Calculated properties

PBEsol on rescaled r2SCAN geometries predicts that a free-standing 1.8 nm thick (100) film of cubic HfN (hafnium mononitride) in Fm-3m (thickness of 8 atomic planes) (remark: not checked against measurements) has an excess energy over the bulk crystal (0 K) of 0.134 eV/atom and an excess energy per nominal surface area (0 K) of 1.71 J/m².